Formula; Space group; Case; Theory; Work function [eV]
Hf₃TiN₂ (011); Amm2; top layer half a plane of N, then Hf, Hf, N and Ti; DFT-r2SCAN; 4.50
La2CP; P1; (010) surface, ending in 2 La over CP; DFT-r2SCAN; 2.32
Nb₅B₆ (001); Cmmm; top layer Nb₃B₂, then Nb₂B₄; DFT-r2SCAN; 4.12
CdSnAsP; R3m; (10-11) surface, ending in Cd over P; r2SCAN+rVV10; 4.63
Ni₁₉Ge₁₂ (001); C2; top layer NiGe₃, then 3 Ni; DFT-r2SCAN; 4.49
Zr6InSn; P-6m2; (0001) surface, ending in Zr3Sn over Zr3In; DFT-r2SCAN; 4.10
Ru₂MnAl (111); Fm3̄m; top layer half a plane of Ru, then Mn; DFT-r2SCAN; 4.32
Ag2Te3S; Cc; (100) surface, ending in Ag over AgTe; r2SCAN+rVV10; 4.99
Y₄HfN₅ (101); I4; top layer Y, then N, Y, N and Hf; DFT-r2SCAN; 3.15
AgPtF6; P-1; (10-1) surface, ending in half a plane of F over F; DFT-r2SCAN; 8.32
Ba3Nb16O23; Cmmm; (010) surface, ending in BaO5 over 2 Nb; DFT-r2SCAN; 2.45
ZnGeAs₂ (011̄2); R3m; top layer 2 As, then Ge; DFT-r2SCAN; 5.59